DFT results

With r²SCAN with HSE06 band edges, we obtain for the Ag vacancy in Ag<sub>10</sub>Si<sub>3</sub>S<sub>11</sub> (space group P-1, No. 2) (site 2i at 0.39 0.97 0.3) a (0/-1) CTL above the VBM of 0.16 eV and a (0/-1) CTL below the CBM of 1.85 eV.
With DFT-r2SCAN, we obtain for Ti<sub>6</sub>C<sub>5</sub>O (space group C2/m, No. 12) a ΔE<sub>f</sub> of -1.3 eV atom⁻¹.
Calculations on a La atom occupying a Zn lattice site in ZnSe (in the growth that favours it most) with r²SCAN with HSE06 band edges yield an E<sub>f</sub>(q = +1, E<sub>F</sub> = E<sub>VBM</sub>) of 0.47 eV and an E<sub>f</sub>(q = 0, E<sub>F</sub> = E<sub>VBM</sub>) of 2.87 eV.
Calculations on a HfNb<sub>2</sub>C<sub>2</sub>(103) slab (space group Immm, No. 71) (outermost layer Nb, subsurface HfC<sub>2</sub>) with DFT-r2SCAN yield a perpendicular relaxation of the outermost niobium atoms away from the slab's central plane of -0.20 Å.
With r²SCAN+rVV10, we obtain for In and La on each other's sites in antiperovskite La3InN (space group Pm-3m) (charge: 0) a formation energy of a pair of neighbouring anti-site defects of 4.41 eV.
With r²SCAN with HSE06 band edges, we obtain for the Cu vacancy in Ca<sub>2</sub>CuZn<sub>2</sub>P<sub>3</sub> (space group P6<sub>3</sub>/mmc, No. 194) an unpaired electron count at charge 0 of 1 and an unpaired electron count at charge -1 of 0.00.
Calculations on a rock-salt LaAs(110) slab (space group Fm-3m, No. 225) (outermost layer half a layer of LaAs, subsurface LaAs) with r²SCAN+rVV10 yield a perpendicular relaxation of the outermost lanthanum atoms away from the slab's central plane of -0.22 Å and a perpendicular relaxation of the outermost arsenic atoms away from the slab's central plane of -0.15 Å.
Calculations on the neutral As vacancy in chalcopyrite BeSiAs<sub>2</sub> (space group I-42d, No. 122) (As-rich) with DFT-r2SCAN yield a formation energy of the unrelaxed defect of 3.96 eV and a Δμ<sub>tot</sub> of 1 Bohr magnetons.
With DFT-HSE06, we obtain for Hf<sub>i</sub> migration in rutile GeO<sub>2</sub> (+4 charge state) (remark: In r2SCAN a form with the displaced host atom further from the guest, or the host further rearranged, lies up to 0.7 eV below the lowest compact form) an E<sub>m</sub> along [0 0 1] of 1.94 eV.
With DFT-HSE06, we obtain for the neutral O vacancy (on the site with bonds of Zr 2.15, Zr 2.17, Zr 2.26, Zr 2.27 Å) in monoclinic ZrO<sub>2</sub> (neutral) (remark: this method missed its lab check) a formation energy E<sub>f</sub> for μ = ½E(isolated O<sub>2</sub>) of 6.25 eV.
Calculations on the Se vacancy in BaBiSe<sub>2</sub>F (space group P4/nmm, No. 129) (site 2c at 0.25 0.25 0.8) with r²SCAN+rVV10 with HSE06 band edges (remark: further charges may be stable; By its imaginary polar vibration the perfect crystal would distort at 0 K, and these numbers are for the undistorted form) yield a (+2/+1) CTL above the VBM of 1.04 eV, a (+2/+1) CTL below the CBM of 0.00 eV, a (+1/0) CTL above the VBM of 1.04 eV and a (+1/0) CTL below the CBM of 0.00 eV.
Calculations on an In atom occupying a Cd lattice site in MgCd<sub>4</sub>Te<sub>5</sub> (space group R3m, No. 160) (site 3a at 0 0 0.2, in the growth that favours it most) with r²SCAN+rVV10 with HSE06 band edges (remark: further charges may be stable) yield a formation energy with the Fermi level at midgap of 0.04 eV.
With DFT-r2SCAN, we obtain for the (101) surface of Sr2ScO3F (space group P4/nmm) (ending in O (out of ScO) over Sc (out of ScO) and OF) a perpendicular relaxation of the outermost oxygen atoms away from the slab's central plane of 0.06 Å.
With DFT-r2SCAN, we obtain for a LaRh<sub>3</sub>(10-11) slab (space group R-3m, No. 166) (outermost layer half a layer of La, subsurface Rh) a mean in-plane tensile surface stress of 2.7 N/m.
Calculations on a matlockite-type BaClF(100) slab (outermost layer half a layer of BaClF, subsurface BaClF, from the bulk band edges) with DFT-HSE06 yield an ionization potential of 7.2 eV.
Calculations on an In<sub>2</sub>Se<sub>5</sub>(001) slab (space group Cc, No. 9) (outermost layer Se, subsurface Se and In, from the bulk band edges) with DFT-HSE06 yield an ionization potential of 5.8 eV.
With DFT-r2SCAN, we obtain for a small electron polaron in 24R-SiC (remark: no self-trapped carrier was found) a stabilisation energy of the self-trapped state of 0.00 eV.
With DFT-HSE06, we obtain for a Nb atom occupying a Mo lattice site in trigonal HfMo<sub>2</sub>O<sub>8</sub> (space group P-31c, No. 163) a (+2/+1) CTL above the VBM of 1.45 eV, a (+2/+1) CTL below the CBM of 3.21 eV, a (+1/-1) CTL above the VBM of 1.69 eV and a (+1/-1) CTL below the CBM of 2.98 eV.
With r²SCAN with HSE06 band edges, we obtain for a Zr atom occupying a Sc lattice site in ScNbO<sub>4</sub> (space group Pnc2, No. 30) (remark: further charges may be stable) an unpaired electron count at charge +1 of 0.00 and an unpaired electron count at charge 0 of 1.
Calculations on a CoSn<sub>2</sub>(110) slab (space group I4/mcm, No. 140) (outermost layer 2 Sn, subsurface Sn and, on the other side, outermost layer Sn, subsurface 2 Co) with DFT-r2SCAN yield an average surface energy of 0.74 J m⁻² and a mean tensile surface stress averaged over in-plane directions of 1.4 N/m.
Calculations on a Ho<sub>3</sub>CuSiS<sub>7</sub>(11-20) slab (space group P6<sub>3</sub>, No. 173) (outermost layer Ho, subsurface HoS) with DFT-r2SCAN (remark: 4f levels left out) yield a filled surface-state level above E<sub>v</sub> of 0.55 eV, a depth of empty surface states below the conduction band minimum of 0.17 eV and a mean in-plane tensile surface stress of 0.3 N/m.
With r²SCAN with HSE06 band edges, we obtain for an As atom occupying a S lattice site in RbBS<sub>3</sub> (space group P2<sub>1</sub>/c, No. 14) (site 4e at 0.43 0.68 0.67) a zero-phonon line for electron capture in charge state 0 of 2.09 eV, an E<sub>rel</sub> (e⁻ capture at q = 0) of 1.08 eV, an average phonon energy ⟨ħω⟩ for electron trapping at a defect of charge 0 of 24 meV, a lower limit of the Huang-Rhys parameter for electron capture at q = 0 of 44.9, a classical barrier for electron capture by multiphonon emission at a center of charge 0 of 0.24 eV and a peak emission energy E<sub>em</sub> for electron capture at charge 0 (if radiative) of 1.01 eV.
With DFT-r2SCAN, we obtain for a Ca<sub>5</sub>Cu<sub>6</sub>O<sub>12</sub>(010) slab (space group P2/c, No. 13) (outermost layer 3 Ca (out of 5 Ca), subsurface 4 O, Cu<sub>6</sub>O<sub>4</sub>, 4 O, 5 Ca, 2 O and 2 O, from the bulk band edges) (remark: The ionisation energy lies outside the usual range, so it may be wrong) an ionization potential of 1.4 eV.
With DFT-HSE06, we obtain for a Si atom occupying an Al lattice site in ScAl<sub>3</sub>C<sub>3</sub> (space group P6<sub>3</sub>/mmc, No. 194) (site 2c at 1/3 2/3 0.25) (remark: further charges may be stable) a (+1/0) CTL above the VBM of 0.74 eV and a (+1/0) CTL below the CBM of 0.00 eV.
With DFT-r2SCAN, we obtain for a BaMg<sub>2</sub>Si<sub>2</sub>(001) slab (space group I4/mmm, No. 139) (outermost layer half a layer of Ba, subsurface Si) a mean in-plane tensile surface stress of 0.9 N/m.
With DFT-r2SCAN, we obtain for an Ag<sub>3</sub>Cu<sub>3</sub>P<sub>2</sub>S<sub>8</sub>(011) slab (space group P1, No. 1) (outermost layer Ag, subsurface S and CuS, from the bulk band edges) an electron affinity χ of 3.8 eV.
With r²SCAN with HSE06 band edges, we obtain for a N antisite on the O site in Zn<sub>2</sub>AlO<sub>2</sub>N (space group Cmc2<sub>1</sub>, No. 36) (in equilibrium with the phases into which the crystal would decompose) an E<sub>f</sub>(q = +1, E<sub>F</sub> = E<sub>VBM</sub>) of 0.69 eV, an E<sub>f</sub>(q = 0, E<sub>F</sub> = E<sub>VBM</sub>) of 1.39 eV and an E<sub>f</sub>(q = -1, E<sub>F</sub> = E<sub>VBM</sub>) of 2.88 eV.
Calculations on Pm on Na's site in NaZnP (space group P4/nmm) with r²SCAN with HSE06 band edges (remark: further charges may be stable; 4f levels left out) yield a (+2/+1) CTL above the VBM of 1.22 eV and a (+2/+1) CTL below the CBM of 0.55 eV.
Calculations on a Te antisite on the In site in In<sub>2</sub>Te<sub>2</sub>Se (space group Cc, No. 9) (site 4a at 0.05 0.26 0.51) with DFT-HSE06 yield a (0/-1) CTL above the VBM of 0.84 eV and a (0/-1) CTL below the CBM of 0.85 eV.
Calculations on a Zr atom occupying an Y lattice site in Ba<sub>2</sub>Y(CO<sub>3</sub>)<sub>2</sub>F<sub>3</sub> (space group Pbcn, No. 60) with r²SCAN with HSE06 band edges yield an emission linewidth at 300 K for hole capture by the 0 charge state of 0.79 eV.
Calculations on a Zr atom occupying a Sm lattice site in NaSmSe<sub>2</sub> (space group R-3m, No. 166) (in the growth that favours it most) with r²SCAN+rVV10 with HSE06 band edges (remark: further charges may be stable) yield an E<sub>f</sub>(q = +1, E<sub>F</sub> = E<sub>VBM</sub>) of -1.66 eV, an E<sub>f</sub>(q = 0, E<sub>F</sub> = E<sub>VBM</sub>) of 0.38 eV and an E<sub>f</sub>(q = -1, E<sub>F</sub> = E<sub>VBM</sub>) of 3.04 eV.
With DFT-r2SCAN, we obtain for the (10-12) surface of ScTiSbO6 (space group P-31c) (ending in 2 O over 2 O and TiSb, from the bulk band edges) an electron affinity χ of 4.5 eV.